DFT results

Calculations on Li interstitial in a-Ta₅₀C₂₅N₂₅ (initially placed in the largest voids and relaxed, averaged over sites) with DFT-r2SCAN (remark: a learned potential made the glass) yield a Bader charge of Li at the transition state of the easiest hop of 0.84 e, an atomic volume of Li from Bader analysis, saddle point of the easiest hop of 2.8 Å3, a local magnetic moment of Li at the transition state of the lowest-barrier jump of 0 μB and a Li nearest-neighbor distance in the transition state of the easiest hop of 1.90 Å.